| formula | system | method | remark | stable charge across the gap of In0.5Ga0.5As [e] |
|---|---|---|---|---|
| V_O–2F complex near the Al2O3/cation-terminated In0.5Ga0.5As(001) interface | 0.1 Å into the In0.5Ga0.5As from interface 1, the upper cation-terminated (001) face of In0.5Ga0.5As against Al2O3 | TASK | one site in one model; shallow levels aren't counted; a nearby site is lower; a lower state of another sort isn't counted | 0.00 |